- a bilayer of SnSSe (S-Sn-Se from the bottom) on PtSe2 in AbC AbC stacking, sites lettered from the bottom, anions in capitals, strained to a common lattice: rev-vdW-DF2 with spin-orbit coupling (remark: not checked against measurements; rough, as the gap is nearly or fully closed) VBM relative to the vacuum level above (at 0.31 of the way from Γ to K) -5.315 eV, wavefunction weight on layer 1 from the bottom at the valence band edge E_v 83 %, wavefunction weight on layer 2 from the bottom at the valence band edge E_v 17 %, E_CBM at M w.r.t. the vacuum above the top surface -5.226 eV, CBM weight on layer 1 from the bottom 12 %, CBM weight on layer 2 from the bottom 88 %
- AbbA BccB stacking configuration of a parallel GaSe bilayer, 1 GPa out-of-plane compression, bottom-to-top site notation, anions capitalized: r2SCAN+rVV10 (remark: not checked against measurements) VBM relative to the vacuum level above (at 0.14 of the way from Γ to K) -5.658 eV, wavefunction weight on layer 1 from the bottom at the valence band edge E_v 49 %, wavefunction weight on layer 2 from the bottom at the valence band edge E_v 51 %, energy of the conduction band bottom at the zone centre with the top-side vacuum level set to zero -3.695 eV, CBM weight on layer 1 from the bottom 51 %, CBM weight on layer 2 from the bottom 49 %
- single quintuple layer of In2Se2Te in the α-In2Se3 type with Se-In-Se-In-Te atomic sheets from the bottom, relaxation started from the polar configuration with the tetrahedral metal site below the octahedral one: r2SCAN (remark: not checked against measurements; another form is lower than the polar one) E_VBM − E_vac (top side) -5.606 eV, conduction-band minimum (CBM) measured from the upper-surface vacuum level -5.432 eV
- ZrSSe/HfSe2 van der Waals bilayer in AbC AbC stacking, upper ZrSSe layer with Se facing HfSe2, S facing vacuum and Zr in between, stacking listed bottom to top, anions in uppercase, layers strained to a common in-plane lattice constant: rev-vdW-DF2 (remark: not checked against measurements) E_VBM − E_vac (top side) -5.659 eV, conduction-band minimum (CBM) measured from the upper-surface vacuum level -5.343 eV